DFT results

Crystal  Symmetry  Theory  Result
rhombohedral CrTi$_{3}$V$_{2}$(PO$_{4}$)$_{6}$  R3, no. 146  r2SCAN+U  V$_{zz}$(Cr) 0.50 ×10²¹ V/m²; η$_{Q}$(Cr) 0.00; Cr NQCC (absolute value) 1.81 MHz; position of the highest-frequency peak in the chromium NQR spectrum 0.905 MHz
tetragonal Ti$_{9}$Zn$_{2}$Ga  P4/mmm, no. 123  r2SCAN meta-GGA  V$_{zz}$(Zn) -0.21 ×10²¹ V/m²; η$_{Q}$(Zn) 0.00; Zn NQCC (absolute value) 0.623 MHz; position of the highest-frequency peak in the zinc NQR spectrum 0.187 MHz; V$_{zz}$(Ga) -0.55 ×10²¹ V/m²; η$_{Q}$(Ga) 0.00